| crystal | space group | case | functional | remark | result |
|---|---|---|---|---|---|
| Nb2Co4Al3 | P-3m1 | - | PBEsol | - | volume 13.0 Å³/atom |
| Se2S | P21 | at 4 GPa | HSE06+D3 | - | volume 22.9 Å³/atom |
| SrAg2Se2 | C2/c | - | r2SCAN | - | energy of formation -0.98 eV/atom |
| SrCaSc4O8 | Amm2 | - | MS-PBEl | - | mean electron mass 0.82 m_e |
| Sc2ZrTiCo4 | P4/mmm | (100) plane strained biaxially by +3.6% | r2SCAN | doubtful | volume 15.9 Å³/atom |
| tin difluoride | P4/nmm | - | GLLB-SC | - | calculated band gap 4.94 eV |
| Mg5Zr4 | I4/mmm | (110) plane strained biaxially by -1% | MACE-MPA-0 (machine-learned potential) | - | energy relative to the unstrained cell 1.139 meV/atom; mean in-plane stress, positive in tension -0.823 GPa |
| CoPt2Ni5 | I4/mmm | - | PBEsol+DMFT | - | calculated band gap 0.00 eV |
| Sr2Ca2Sb2S | I4/mmm | strained +4.5% in shear between [001] and [110] | MS-PBEl | - | calculated smallest direct gap 1.427 eV |
| C24H12B2N4S4 | P-1 | at 2 GPa | HSE06+D3(BJ) | - | lowest optical phonon at the zone centre (negative if imaginary) 44.04 cm⁻¹ |
| Li4In2Al2Se3S5 | P1 | (100) plane strained biaxially by +0.5% | PBEsol | - | calculated smallest direct gap 2.487 eV |
| CoPt6Sn | P4/mmm | (001) plane strained biaxially by -1% | PBEsol | - | density of states within about 0.2 eV of the Fermi level 1.112 states/eV per atom; spin polarisation near the Fermi level -34.77 %; largest spin moment on one atom 2.151 μB; orbital moment of the most magnetic element 0.046 μB; energy relative to the unstrained cell 2.612 meV/atom; mean in-plane stress, positive in tension -2.904 GPa |
| BaCuZn2 | R3m | - | vdW-DF-C09 | - | volume 22.4 Å³/atom |
| DySnO | P4/nmm | - | MACE-MPA-0 (machine-learned potential) | not the ground state | bulk modulus 64 GPa |
| Sc6Ru3Ir2 | Immm | - | SevenNet-l3i5 (machine-learned potential) | - | bulk modulus 120 GPa |
| PtNiCu2Al6 | P3m1 | (0001) plane strained biaxially by +0.5% | AM05 | - | density of states within about 0.2 eV of the Fermi level 0.196 states/eV per atom |
| AgCu4In3 | P3m1 | - | AM05 | - | density of states within about 0.2 eV of the Fermi level 0.334 states/eV per atom |
| C10H6Cl2N2S2 | P-1 | at 1 GPa | PBEsol+D3(BJ) | - | calculated band gap 1.90 eV |
| Rh2O3(II)-type Fe2O3 | Pbcn | +1% uniaxial strain along [100], other dimensions held | PBEsol+DMFT | - | largest lasting moment of a d shell in the paramagnet 4.725 μB; largest instantaneous moment of a d shell 4.750 μB |
| MgSnS2 | P4/nmm | - | PBEsol | - | reflectance at 589 nm 33.90 %; refractive index at 589 nm 3.491; refractive index at 193 nm 1.847; extinction coefficient at 193 nm 2.037 |
| CsNaO8BrCl | R3m | - | HSE06 | - | volume 16.9 Å³/atom |
| Ru4CoNi3 | Imm2 | - | PET-OMat-S (machine-learned potential) | - | bulk modulus 236 GPa |
| Ca2Au5Al2 | P4/mmm | - | LDA | without LO-TO splitting | top optical phonon 375 cm-1 |
| Y2TiPd6 | P6/mmm | - | HSE06 | - | calculated band gap 0.00 eV |
| Si4NbC3N2 | R-3m | - | SevenNet-0 (machine-learned potential) | - | bulk modulus 323 GPa |
| trinickel nitride | P6322 | - | MACE-MPA-0 (machine-learned potential) | - | elastic constant C44 61.85 GPa; Poisson's ratio (Hill average) 0.356; longitudinal speed of sound in a polycrystal 5.883 km/s; transverse speed of sound in a polycrystal 2.785 km/s; elastic Debye temperature 439.2 K |
| La3Pt2CuIn3 | P-62m | strained +4.5% in shear between [0001] and [1-100] | HSE06 | - | calculated band gap 0.00 eV |
| Cs2Mg2Zn6As3P3 | C2 | C2 chemical order, 67% hetero-pairs | PET-OMat-S (machine-learned potential) | - | energy relative to the C2 order with 73% unlike pairs -0.041 meV/atom |
| C2HgN2 | I-42d | - | rev-vdW-DF2 | doubtful: it relaxed to a cell whose proportions differ from the given one's by over 8% | calculated band gap 4.35 eV |
| ordered GaP0.5As0.5 | R-3m | - | PET-OMat-S+D3(BJ) (machine-learned potential) | - | volume 21.8 Å³/atom |
| IrCoSi4 | R-3m | - | MACE-MPA-0 (machine-learned potential) | - | lowest optical phonon at the zone centre (negative if imaginary) 56.25 cm⁻¹ |
| FePt3Ni12 | P4/mmm | at 4 GPa | PBEsol | - | net moment 0.71 μB/atom |